First-principles data

transition-state theory with Eckart tunneling on CCSD(T)//ωB97X-D3(BJ) run on metathesis reaction AlH(CH3)2 + GeH4 → AlH2(CH3) + GeH3CH3 in the gas phase (remark: not checked against measurements; its basis overbinds saddles with such heavy atoms, so the barrier is probably too low) finished: log₁₀ of the rate coefficient in cm³ molecule⁻¹ s⁻¹ at 100 °C in the high-pressure limit = -30.6, log₁₀ of the rate coefficient in cm³ molecule⁻¹ s⁻¹ at 200 °C in the high-pressure limit = -27.1, log₁₀ of the rate coefficient in cm³ molecule⁻¹ s⁻¹ at 300 °C in the high-pressure limit = -24.7, log₁₀ of the rate coefficient in cm³ molecule⁻¹ s⁻¹ at 400 °C in the high-pressure limit = -23.0
transition-state theory with Eckart tunneling on ωB97M-V//ωB97X-D3(BJ) run on metathesis reaction SiH3OCH3 + BH3 → SiH4 + BH2OCH3 in the gas phase (remark: not checked against measurements; overstated, as the saddle lies below the reactants) finished: log₁₀ of the rate coefficient in cm³ molecule⁻¹ s⁻¹ at 100 °C in the high-pressure limit = -13.5, log₁₀ of the rate coefficient in cm³ molecule⁻¹ s⁻¹ at 200 °C in the high-pressure limit = -13.5, log₁₀ of the rate coefficient in cm³ molecule⁻¹ s⁻¹ at 300 °C in the high-pressure limit = -13.6, log₁₀ of the rate coefficient in cm³ molecule⁻¹ s⁻¹ at 400 °C in the high-pressure limit = -13.5
transition-state theory with Eckart tunneling on PBE0-D3(BJ)//ωB97X-D3(BJ) run on gas-phase abstraction Ru(Me-amd)2(CO)2 + OH → Ru(CH3NC(CH2)NCH3)(Me-amd)(CO)2 + H2O, Me-amd: N,N'-dimethylacetamidinate (remark: not checked against measurements) finished: log₁₀ of the rate coefficient in cm³ molecule⁻¹ s⁻¹ at 100 °C in the high-pressure limit = -11.4, log₁₀ of the rate coefficient in cm³ molecule⁻¹ s⁻¹ at 200 °C in the high-pressure limit = -11.8, log₁₀ of the rate coefficient in cm³ molecule⁻¹ s⁻¹ at 300 °C in the high-pressure limit = -11.9, log₁₀ of the rate coefficient in cm³ molecule⁻¹ s⁻¹ at 400 °C in the high-pressure limit = -12.0
transition-state theory with Eckart tunneling on CCSD(T)//ωB97X-D3(BJ) run on metathesis reaction SiH2I2 + TiCl4 → SiHClI2 + TiHCl3 in the gas phase (remark: not checked against measurements; part of the path wasn't followed, so the barrier may be higher; its basis overbinds saddles with such heavy atoms, so the barrier is probably too low) finished: log₁₀ of the rate coefficient in cm³ molecule⁻¹ s⁻¹ at 100 °C in the high-pressure limit = -30.0, log₁₀ of the rate coefficient in cm³ molecule⁻¹ s⁻¹ at 200 °C in the high-pressure limit = -26.8, log₁₀ of the rate coefficient in cm³ molecule⁻¹ s⁻¹ at 300 °C in the high-pressure limit = -24.8, log₁₀ of the rate coefficient in cm³ molecule⁻¹ s⁻¹ at 400 °C in the high-pressure limit = -23.3
transition-state theory with Eckart tunneling on PBE0-D3(BJ)//ωB97X-D3(BJ) run on CpRu(CO)2Et + SiH(CH3)3 → CpRu(CO)2H + Si(CH2CH3)(CH3)3 exchange in the gas phase (remark: not checked against measurements; part of the path wasn't followed, so the barrier may be higher) finished: log₁₀ of the rate coefficient in cm³ molecule⁻¹ s⁻¹ at 100 °C in the high-pressure limit = -41.3, log₁₀ of the rate coefficient in cm³ molecule⁻¹ s⁻¹ at 200 °C in the high-pressure limit = -35.9, log₁₀ of the rate coefficient in cm³ molecule⁻¹ s⁻¹ at 300 °C in the high-pressure limit = -32.4, log₁₀ of the rate coefficient in cm³ molecule⁻¹ s⁻¹ at 400 °C in the high-pressure limit = -29.8
transition-state theory with Eckart tunneling on PBE0-D3(BJ)//ωB97X-D3(BJ) run on gas-phase reaction Hf(CH3O)3Cp + SiH(OSiH3)3 → HfH(CH3O)3 + Si(OSiH3)3(cyclo[CHCHCHCHCH]), second reactant: a molecular model of a hydride; surface modeled: silica (remark: not checked against measurements; another of the model's groups binds in the highest saddle, which may lie too low) finished: log₁₀ of the rate coefficient in cm³ molecule⁻¹ s⁻¹ at 100 °C in the high-pressure limit = -31.1, log₁₀ of the rate coefficient in cm³ molecule⁻¹ s⁻¹ at 200 °C in the high-pressure limit = -28.2, log₁₀ of the rate coefficient in cm³ molecule⁻¹ s⁻¹ at 300 °C in the high-pressure limit = -26.2, log₁₀ of the rate coefficient in cm³ molecule⁻¹ s⁻¹ at 400 °C in the high-pressure limit = -24.8
transition-state theory with Eckart tunneling on ωB97M-V//ωB97X-D3(BJ) run on the gas-phase ligand exchange Ta(CH3O)5 + Si2H6 → TaH(CH3O)4 + CH3OSiH2SiH3 (remark: not checked against measurements) finished: log₁₀ of the rate coefficient in cm³ molecule⁻¹ s⁻¹ at 100 °C in the high-pressure limit = -19.8, log₁₀ of the rate coefficient in cm³ molecule⁻¹ s⁻¹ at 200 °C in the high-pressure limit = -18.9, log₁₀ of the rate coefficient in cm³ molecule⁻¹ s⁻¹ at 300 °C in the high-pressure limit = -18.4, log₁₀ of the rate coefficient in cm³ molecule⁻¹ s⁻¹ at 400 °C in the high-pressure limit = -17.9
transition-state theory with Eckart tunneling on r²SCAN-D4//ωB97X-D3(BJ) run on the gas-phase ligand exchange SiBr4 + TiCl4 → SiBr3Cl + TiBrCl3 (remark: not checked against measurements) finished: log₁₀ of the rate coefficient in cm³ molecule⁻¹ s⁻¹ at 100 °C in the high-pressure limit = -31.8, log₁₀ of the rate coefficient in cm³ molecule⁻¹ s⁻¹ at 200 °C in the high-pressure limit = -28.2, log₁₀ of the rate coefficient in cm³ molecule⁻¹ s⁻¹ at 300 °C in the high-pressure limit = -25.8, log₁₀ of the rate coefficient in cm³ molecule⁻¹ s⁻¹ at 400 °C in the high-pressure limit = -24.1